DFT results

* magnesium palladium antimonide MgPd2Sb in Fm-3m, (1 1 0)-oriented surface: the study of adsorption in BEEF-vdW (on RPBE's structures) BEEF-vdW ensemble uncertainty in the O adsorption energy 0.42 eV, σ(E_ads) of CO from the BEEF-vdW ensemble 0.13 eV, BEEF-vdW ensemble spread of the difference between the O* and CO* binding energies 0.38 eV
* MgAu8 intermetallic in C2/m, (0 0 1)-oriented surface: the study of adsorption in BEEF-vdW (on RPBE's structures) BEEF-vdW ensemble uncertainty in the O adsorption energy 0.24 eV